cobalt antimonate (space group P4$_2$/mnm) by r2SCAN+U => electron density-of-states effective mass 0.28 m0, effective conduction band density of states (300 K) 3.8e+18 cm⁻³, energy offset of the next same-spin conduction band 2.09 eV, m$_h$ 15 m0, m$_{dh}$* 11 m0, valence-band effective DOS at 300 K 9.4e+20 cm⁻³
C8H12N2O4 (space group P-1) by r2SCAN+rVV10 => volume 8.8 A^3/atom
MnNi$_9$Zn$_2$ (space group P4/mmm) by DFT-r2SCAN => real part of the dielectric function at 633 nm -11, ε$_2$ at 633 nm 22
C$_6$H$_{18}$FeHgN$_4$S$_5$Sb$_2$ (space group P-1) by r2SCAN+rVV10 => V$_{zz}$(Fe) 20.0 ×10²¹ V/m², electric field gradient asymmetry η at the iron nucleus 0.41